Relaxed structures from a DFT study of these cases:
- an N dangling bond (backed by three Ga) with S in place of the N near the interface of Al2O3 on GaN(0001)
- an N dangling bond (backed by three Ga) near the interface of Al2O3 on GaN(0001)

They can include metastable forms and reference structures, such as a clean host or a free molecule. Learned potentials proposed many of the starting structures, and made any amorphous part.

A periodic cell (Al52Ga75H3N74O79S), relaxed in HSE06:
284
Lattice="11.4785 0 0 -0.4415 11.47 0 -0.3313 -0.3754 23.6772" pbc="T T T"
N 0.813 10.038 0.043
N 8.689 2.47 0.121
N 2.548 4.036 0.085
N 10.937 4.835 0.136
N 7.851 5.506 0.051
N 6.552 0.165 0.238
N 4.749 6.278 0.173
N 6.951 8.551 0.153
N 3.906 9.361 0.187
N 1.689 7.048 0.26
N 10.037 7.847 0.295
N 9.127 10.866 0.286
Ga 5.19 1.48 0.676
Ga 2.281 2.222 0.704
Ga 7.324 3.753 0.68
Ga 2.552 10.621 0.745
Ga 10.379 3.1 0.779
Ga 4.321 4.492 0.759
Ga 1.222 5.239 0.81
Ga 9.557 6.035 0.81
Ga 6.548 6.757 0.776
Ga 3.479 7.576 0.823
Ga 0.347 8.325 0.839
Ga 5.665 9.827 0.829
Ga 10.944 11.216 0.802
Ga 8.302 0.732 0.86
Ga 8.661 9.075 0.889
N 5.19 1.445 2.669
N 2.124 2.205 2.662
N 10.492 2.983 2.715
N 7.391 3.736 2.683
N 4.307 4.497 2.722
N 6.527 6.792 2.738
N 2.541 10.623 2.71
N 10.952 11.365 2.731
N 8.289 0.695 2.785
N 1.225 5.263 2.751
N 9.606 6.022 2.76
N 3.435 7.565 2.761
N 0.352 8.326 2.774
N 8.718 9.091 2.813
N 5.647 9.857 2.767
Ga 3.438 0.933 3.345
Ga 0.353 1.699 3.325
Ga 5.638 3.219 3.34
Ga 6.508 0.186 3.373
Ga 8.717 2.488 3.377
Ga 2.549 3.982 3.366
Ga 10.939 4.759 3.393
Ga 7.835 5.504 3.367
Ga 4.761 6.279 3.366
Ga 1.673 7.044 3.401
Ga 10.055 7.807 3.398
Ga 6.952 8.571 3.413
Ga 3.869 9.358 3.376
Ga 0.8 10.107 3.405
Ga 9.174 10.883 3.403
N 6.518 0.182 5.321
N 3.424 0.936 5.302
N 0.347 1.693 5.294
N 8.739 2.472 5.329
N 5.642 3.225 5.299
N 2.539 3.983 5.321
N 10.941 4.75 5.343
N 7.847 5.518 5.318
N 4.758 6.291 5.318
N 1.663 7.042 5.347
N 10.062 7.809 5.346
N 3.866 9.357 5.326
N 0.784 10.105 5.345
N 9.185 10.882 5.348
N 6.965 8.589 5.353
Ga 4.314 4.5 5.93
Ga 11.392 -0.08 5.987
Ga 8.288 0.682 5.965
Ga 5.186 1.448 5.952
Ga 2.1 2.2 5.969
Ga 10.511 2.961 5.974
Ga 7.405 3.74 5.956
Ga 1.224 5.26 5.991
Ga 9.609 6.024 5.97
Ga 6.529 6.796 5.956
Ga 3.431 7.568 5.957
Ga 0.344 8.321 5.991
Ga 8.745 9.092 5.979
Ga 5.633 9.871 5.963
Ga 2.544 10.629 5.976
N -0.074 -0.093 7.944
N 8.293 0.671 7.915
N 5.174 1.451 7.896
N 2.095 2.2 7.93
N 10.521 2.951 7.935
N 7.413 3.741 7.903
N 4.312 4.511 7.872
N 9.607 6.021 7.919
N 6.541 6.814 7.899
N 3.426 7.574 7.904
N 0.347 8.313 7.942
N 8.765 9.092 7.926
N 5.631 9.883 7.908
N 2.532 10.629 7.923
N 1.217 5.26 7.96
Ga 8.739 2.454 8.537
Ga 5.634 3.235 8.505
Ga 2.57 3.977 8.542
Ga 4.768 6.3 8.491
Ga 6.977 8.618 8.517
Ga 3.863 9.365 8.54
Ga 6.512 0.204 8.556
Ga 3.421 0.932 8.582
Ga 0.349 1.669 8.628
Ga 10.905 4.747 8.579
Ga 7.843 5.529 8.56
Ga 1.677 7.056 8.577
Ga 10.066 7.788 8.586
Ga 0.79 10.084 8.612
Ga 9.195 10.881 8.577
N 5.631 3.257 10.429
N 4.783 6.321 10.413
N 6.989 8.671 10.447
N 6.488 0.252 10.502
N 3.398 0.928 10.536
N 8.743 2.46 10.472
N 2.6 3.978 10.502
N 7.814 5.535 10.52
N 10.07 7.755 10.538
N 3.853 9.378 10.478
N 9.219 10.889 10.524
N 0.345 1.637 10.624
N 10.876 4.746 10.552
N 1.699 7.03 10.559
N 0.803 10.019 10.575
Ga 7.392 3.721 11.049
Ga 1.223 5.217 11.005
Ga 10.476 2.932 11.143
Ga 4.377 4.558 11.071
Ga 6.513 6.874 11.069
Ga 3.492 7.589 11.083
Ga 8.775 9.112 11.09
Ga 5.631 9.926 11.062
Ga 8.283 0.678 11.167
Ga 5.147 1.524 11.164
Ga 2.123 2.216 11.201
Ga 2.539 10.614 11.206
Ga 9.535 6.023 11.272
Ga 0.34 8.237 11.252
Ga -0.508 11.271 11.295
H 8.329 0.652 12.706
O 1.094 5.031 12.835
O 6.591 7.395 12.831
O 4.793 1.939 12.937
O 7.316 3.367 12.87
O 4.767 4.777 12.917
O 3.891 7.513 12.881
O 9.082 8.965 12.918
O 5.33 10.002 12.875
O 1.84 2.461 13.04
O 10.397 3.006 13.079
O 9.037 6.14 13.133
O -0.242 10.709 13.091
O 2.557 10.835 13.089
O 0.228 7.851 13.159
Al 5.603 3.304 13.743
Al 8.148 7.678 13.661
Al 0.513 3.59 13.79
Al 5.301 8.391 13.803
Al 8.724 2.904 13.884
Al 4.038 6.078 13.91
Al 0.839 6.378 13.94
Al 4.163 10.9 13.941
Al 10.575 9.204 14.067
Al 1.134 11.129 14.307
Al 2.847 2.394 14.52
O 2.436 6.199 14.749
O 8.664 1.335 14.754
O -0.286 5.234 14.829
O 6.972 8.628 14.846
Al 9.339 5.743 14.914
O 5.541 0.474 15.006
O 4.124 3.584 14.995
O 4.258 9.427 14.973
O 5.089 6.87 15.053
O 9.642 7.63 15.1
O 3.057 0.739 15.209
O 0.431 0.776 15.182
O 6.659 2.978 15.219
O 8.97 4.027 15.174
O 0.709 9.615 15.229
O 9.45 10.253 15.211
Al 10.156 0.507 15.371
O 1.362 3.138 15.353
Al 7.03 1.174 15.586
O 7.527 5.948 15.661
Al 7.971 9.643 15.93
Al 6.505 7.331 16.118
Al 7.463 4.225 16.284
Al 4.511 0.839 16.495
Al 2.43 6.493 16.497
O 7.263 11.095 16.545
Al 0.638 1.979 16.638
Al -0.156 5.081 16.633
Al 4.344 3.956 16.723
Al 4.075 9.162 16.66
O 10.343 1.461 16.833
O 2.596 8.216 16.836
O 0.749 6.522 16.87
Al 0.973 9.072 16.881
O 9.732 5.833 16.954
Al 9.613 7.615 17.023
O 7.967 8.281 17.074
O 6.156 1.433 17.199
O 3.819 2.362 17.278
O 5.33 8.057 17.346
O 5.92 4.515 17.366
O 3.226 5.211 17.404
O 10.762 8.905 17.435
O 0.006 3.571 17.509
O 3.982 10.755 17.46
O 8.509 3.828 17.766
Al 9.569 2.469 18.021
Al 7.156 0.361 18.067
O 1.523 1.393 18.124
O 1.543 9.843 18.463
O 8.505 1.189 18.732
Al 9.053 5.366 18.692
Al 3.276 2.315 18.955
O 9.688 7.224 18.994
Al 5.067 7.684 19.06
Al 10.276 9.323 19.113
Al 1.537 -0.033 19.207
Al 5.882 4.64 19.192
O 5.915 10.796 19.245
O 2.128 3.68 19.348
O -0.634 11.038 19.321
Al 0.301 3.494 19.393
O 10.692 4.974 19.439
Al 2.926 5.319 19.373
O 4.643 6.017 19.409
O 1.663 6.643 19.45
O 3.741 8.817 19.418
O 8.683 10.121 19.358
Al 4.098 10.655 19.358
O 10.559 2.214 19.505
O 3.404 0.606 19.602
Al 1.938 8.445 19.648
Al 9.854 0.517 19.686
O 4.785 3.287 19.671
O 7.527 5.202 19.705
Al -0.211 6.673 19.815
O 6.489 8.1 19.939
Al 7.116 9.688 19.869
O 0.105 8.506 20.083
O 1.621 -0.332 21.113
O 6.709 2.118 21.346
O 0.54 3.702 21.3
O 3.05 5.138 21.3
O 3.986 10.614 21.321
O 9.229 0.622 21.384
Al 5.215 2.958 21.549
O 5.797 4.782 21.539
O 2.04 8.622 21.471
O 3.39 2.286 21.561
O 8.954 3.863 21.6
O 10.763 6.332 21.555
O 7.24 9.745 21.638
Al 3.172 0.45 21.667
Al 7.592 5.132 21.651
O 8.012 6.92 21.732
O 4.825 7.642 21.743
O 10.027 9.273 21.753
Al 0.481 9.577 21.763
Al 8.32 2.14 21.904
Al 2.228 3.653 21.866
Al 10.595 4.538 21.926
Al 6.623 8.066 21.888
Al 4.473 5.902 21.988
Al 3.659 9 22.006
Al 9.616 7.539 22.145
Al 8.755 10.484 22.139
H 6.255 -0.243 22.897
H 1.354 6.704 22.919
S -0.005 1.312 23.373
N 3.141 0.495 23.655
N 5.244 2.873 23.661
